DFT results

formula; symmetry; theory; remark; structural energy difference ΔE relative to the fcc phase [meV per atom]
orthorhombic Ag; Cmcm, #63; PBEsol; doubtful: it includes the strain energy of another functional's geometry; 120.1